Computed values

crystal	theory	remark	transition-state energy relative to the adsorbed reactant [eV]
loss of a C atom from CH3C* to the Ir(111) surface, leaving CH3* + C*	optB88-vdW//rev-vdW-DF2	the same calculation in rev-vdW-DF2 missed its lab check	1.84